## hexagonal LaFe2Pb (space group P63/mmc)
PBEsol results
C44: 27.92 GPa
ν (Hill average): 0.341
longitudinal sound speed in the polycrystalline material: 3.588 km/s
polycrystalline transverse sound velocity: 1.763 km/s
Debye temperature ΘD from the average sound velocity: 212.4 K